GGA-PBEsol gives a (110) slab of IrMn₃Si [P2₁3] (t_film = 8.8 Å) (remark: doubtful) an electron work function of 4.72 eV.
HSE predicts that a (110) slab of AgAuZr₂ [P4mm] (t_film = 4.9 Å) has an electron work function of 4.03 eV.
r²SCAN gives the (100) surface of WNi3 [I4/mmm] (3.5 Å film) an electron work function of 5.05 eV.
BEEF-vdW predicts that a thin (110)-oriented layer of Pd₂Ba₃Ge₄ (thickness: approx. 8 Å, indexing: ordered cell, substitution: Ni for outermost Pd) has an electron work function of 3.30 eV.
r2SCAN+rVV10 predicts that a (100) slab of Zn₃Sr [C2/m] (t_film = 6.1 Å) has an electron work function of 2.68 eV.
BEEF-vdW predicts that the (111) surface of Pd6Zn2B [Fm-3m] (9.1 Å film) has an electron work function of 4.93 eV.
HSE gives a (101̄0) slab of ZnMg₅ [R32] (t_film = 4.6 Å) an electron work function of 3.52 eV.
r²SCAN predicts that a (112̄0) slab of Al₆NiCo [R3m] (t_film = 5.5 Å) has an electron work function of 4.28 eV.
HISS gives the (001) surface of TiPd4Ni3Ge4 [P-42m] (12.8 Å film) (remark: doubtful) an electron work function of 4.59 eV.
GGA-PBEsol predicts that a (110) slab of Pt₃Sb₂ [Ibam] (t_film = 16.7 Å) has an electron work function of 4.62 eV.
HSE gives a (11-20) film of HfTiNi2 (about 8 Å thick (on the ordered crystal's own axes), with Pt for the outermost Ni) an electron work function of 4.14 eV.
r²SCAN predicts that a thin (110)-oriented layer of barium vanadium sulfide (BaVS₃) (~11 Å thick, outermost S replaced by Se) has an electron work function of 3.66 eV.
HSE12 gives a (100) slab of NiLaSrO₄ [I4mm] (t_film = 9.5 Å) (remark: doubtful: this k-mesh is coarse for a metal) an electron work function of 4.77 eV.
HSEsol predicts that a (100) slab of Ni₈Pt [I4/mmm] (t_film = 15.0 Å) (remark: doubtful: the cells may be in different spin or electronic states, so their differences needn't come from the stated change) has an electron work function of 4.27 eV.
HSE predicts that a (10-10) film of YNb2B6 (about 14 Å thick ({11-20} on the underlying hexagonal axes)) has an electron work function of 5.17 eV.
PBEsol+D3 predicts that a (100) slab of Zn₂BaSi₂ [I4/mmm] (t_film = 8.9 Å) (remark: doubtful) has an electron work function of 3.24 eV.
DFT-LDA predicts that a (100) slab of YGe [Pnma] (t_film = 7.9 Å) has an electron work function of 2.77 eV.
GGA-PBEsol predicts that the (101) surface of CaY4Pt5 [P4/mmm] (6.8 Å film) has an electron work function of 3.66 eV.
r²SCAN gives a (110) film of FeSi2 (about 8 Å thick) an electron work function of 4.85 eV.
GGA-PBEsol predicts that a (101̄0) slab of Cu₂AgSrSb₂ [P3̄m1] (t_film = 7.6 Å) has an electron work function of 4.51 eV.
GGA-PBEsol predicts that a (110) slab of Al₃Zn [P4/mmm] (t_film = 6.0 Å) has an electron work function of 4.51 eV.
r²SCAN gives the (100) surface of CaMg5Ga2 [Immm] (10.1 Å film) an electron work function of 3.42 eV.
HSE12 gives a (100) slab of MoSi2-type Al₂Os (t_film = 9.5 Å) an electron work function of 4.05 eV.
GGA-PBEsol gives a (010) slab of In₂Pd [Fddd] (t_film = 12.3 Å) an electron work function of 4.12 eV.
rVV10 gives a nanosheet of BiZnMg [C2/m] (1L) (remark: doubtful) an electron work function of 4.17 eV.
GGA-PBEsol predicts that a (112̄0) slab of VNbLi₂Se₄ [P6̄m2] (t_film = 6.8 Å) has an electron work function of 4.40 eV.
GGA-PBEsol predicts that a (112̄0) slab of Cu₂NiBa [R3m] (t_film = 10.4 Å) has an electron work function of 2.92 eV.
r²SCAN predicts that a (110) slab of BiZnCu [F4̄3m] (t_film = 10.9 Å) has an electron work function of 4.36 eV.
r²SCAN gives a (100) slab of AlCu₃Ti₂ [Cmmm] (t_film = 6.2 Å) (remark: doubtful) an electron work function of 4.26 eV.
r²SCAN predicts that a (110) slab of Al₄Co₅Cr [P4/mmm] (t_film = 8.0 Å) (remark: doubtful) has an electron work function of 4.90 eV.
r2SCAN+SOC predicts that the (010) surface of Zr5NbC6 [C2/m] (9.8 Å film) has an electron work function of 2.95 eV.
GGA-PBEsol gives a (100) slab of Nb₃AsP₂ [Fdd2] (t_film = 5.9 Å) an electron work function of 3.88 eV.